DFT results

[LAK on r²SCAN geometries] InGaZnO₄ (amorphous, quench rate = 270 K/ps), O atom (bonded to 2 Ga and 1 Zn at 1.81 to 1.93 Å), defect-free, quenched sample 8 (remark: such values missed their lab check; a learned potential made the glass): ¹⁷O C_Q = 5.31 MHz